Compound & Space group & System & Functional & Calculated band gap [eV] \\
\hline
ordered ZnSn0.5Si0.5O3 & R3 & - & r²SCAN & 3.04 \\
BVO4 & I-4 & at 4 GPa & GGA-PBE & 2.85 \\